| crystal | space group | system | theory | remark | result | measured |
|---|---|---|---|---|---|---|
| SrIn2I4 | C2/m | - | RS-DDH | - | computed max. energy gap near EF 3.270 eV; computed HOMO-LUMO gap 3.270 eV | - |
| Hf2ZrTi3N6 | Cm | - | HSE12s | - | DOS within ~0.4 eV of EF 0.308 states/eV per atom | - |
| NbMo4Pt2Cu | P-4m2 | - | AM05 | - | DOS within ~0.4 eV of EF 0.773 states/eV per atom | - |
| SrCa3Pd2Ni2As8 | Cm | - | r²SCAN | - | volume 20.2 Å^3/atom | - |
| K4Ta3NbO12 | Im-3m | neutral vacant oxygen site (VO) (next to 2 Ta), vs. pure elements, 40 atoms/cell | r2SCAN+D3(BJ) | doubtful: it includes the strain energy of another functional's geometry | formation energy E_f 6.45 eV | - |
| Ag8In3 | C2/m | - | GGA-PBEsol | without LO-TO splitting | ω_max(Γ) 153 cm⁻¹ | - |
| Hf3C2Si | P63/mmc | molybdenum-for-hafnium substitution (MoHf) (3-fold site), 1 in every 18 substituted | HSE | doubtful: it includes the strain energy of another functional's geometry | substitutional energy 1.65 eV | - |
| ZrNb2Mo | P4/mmm | (110) facet, 6.8 Å thick film | HSE | - | WF 4.48 eV | - |
| AgCu2O4 | C2/c | fluorine-for-oxygen substitution (FO), 1 in every 16 substituted | HSE | - | DOS within ~0.4 eV of EF 0.217 states/eV per atom | - |
| CaCo6Sb4 | P-6m2 | neutral vacant cobalt site (VCo) (10-fold site), vs. pure elements, 33 atoms/cell | HSE | doubtful: it includes the strain energy of another functional's geometry | formation energy E_f -0.58 eV | - |
| MoPt4 | I4/mmm | (110) facet, 5.8 Å thick film | HSE | - | WF 5.20 eV | - |
| Sc2Pt9Zn | P4/mmm | neutral vacant platinum site (VPt) (site 1 of 4), 24 atoms per supercell | r²SCAN | - | average outward relaxation of the first-neighbor shell around the defect -0.035 Å; largest atomic shift in the host crystal 0.055 Å | - |
| Al2B5N5As2 | R3m | phosphorus-for-nitrogen substitution (PN) (site 4 of 5), dopant: P, 5% | mBEEF | - | DOS within ~0.4 eV of EF 0.071 states/eV per atom | - |
| θ-manganese mononitride | I4/mmm | nickel-for-manganese substitution (NiMn), 1 in every 16 substituted | MACE-MPA-0 (machine-learned potential) | - | substitutional energy 1.56 eV | - |
| YNi4ZnSn2 | R-3m | (11-20) facet, 6.3 Å thick film | GGA-PBEsol | - | WF 4.41 eV | - |
| platinum digermanide | Pnnm | - | GGA-PBEsol | - | enthalpy of formation -0.38 eV per atom | - |
| tin monoxide | Pca21 | two-dimensional crystal, 2 monolayers | vdW-DF | - | electron affinity (EA) 2.51 eV | SnO (P4/nmm): electron affinity = 3.8 eV (printed film about 4 nm thick, UPS) |
| In4GaPSb4 | Cm | (010) surface, 8.9 Å film | BEEF-vdW | - | ionization potential 4.89 eV | - |
| TiCrN2 | P-3m1 | indium-for-chromium substitution (InCr) (site 2 of 2), 1 in every 12 substituted | r²SCAN | not the ground state | unit cell dimension a 2.997 Å; cell length c 14.52 Å; average distance from the dopant site to its 6 nearest neighbors 2.214 Å; relative variation of the volume per atom 1.500 % | - |
| B20 cobalt monosilicide | - | manganese-for-silicon substitution (MnSi), 1 in every 16 substituted | PET-OMat-S (machine-learned potential) | - | substitutional energy 1.38 eV | - |
| Co7Pd4Ni3 | P3m1 | - | EAM (force field) | - | polycrystalline shear modulus in the Voigt-Reuss-Hill approximation 56.67 GPa; Young's modulus (Voigt–Reuss–Hill average) 152.6 GPa; c11 248.4 GPa; c12 144.1 GPa; c13 108.1 GPa; c33 274.5 GPa | - |
| NaBaGaF6 | P312 | neutral gallium self-interstitial (Ga_i), 27 atoms per supercell | optB88-vdW | - | total magnetic moment per cell 1 μ_B; maximum site-projected spin moment 0.416 μ_B | - |
| Sr2Pt3GaSi4 | P-4m2 | neutral Ga-on-Si antisite (site 2 of 3), 30-atom cell | r²SCAN | - | average outward relaxation of the first-neighbor shell around the defect 0.073 Å; largest atomic shift in the host crystal 0.073 Å | - |
| WNi3Zn2 | P4/mmm | - | MACE-MPA-0 (machine-learned potential) | without LO-TO splitting | ω_max(Γ) 221 cm⁻¹ | - |
| Ca2PtO4 | Pbam | neutral Pt-on-Ca antisite, 28-atom cell, from the pure elements | HSE | - | formation energy E_f 6.26 eV | - |
| ordered Cd0.2Zn0.8O | I-4 | (100) facet, 7.3 Å thick film | HSE | - | computed energy gap 2.29 eV | - |
| Ag3SiTe4 | I-42m | (100) facet, 15.4 Å thick film | r²SCAN | - | specific surface energy 0.37 J m-2 | - |
| Sr2Ag | C2/m | Ba substituting for Sr (3-fold site), 1 in 24 | PET-OMAD-S (machine-learned potential) | - | substitutional energy 0.14 eV | - |
| scandium bromide | - | selenium-for-bromine substitution (SeBr) in a sheet, dopant: Se, 16.7% | r²SCAN | - | electron affinity (EA) 6.04 eV | - |
| Sr3MgAg8 | Cm | - | HSEsol | - | DOS within ~0.4 eV of EF 0.432 states/eV per atom | - |
| TiTa8 | I4/mmm | - | HSE | doubtful: it includes the strain energy of another functional's geometry | enthalpy of formation 0.04 eV per atom | - |
| Bi3O5 | P-1 | tin-for-bismuth substitution (SnBi) (site 1 of 4), 1 in every 12 substituted | M06-SX | - | computed HOMO-LUMO gap 1.254 eV; total magnetic moment per cell 1 μ_B; maximum site-projected spin moment 0.190 μ_B | - |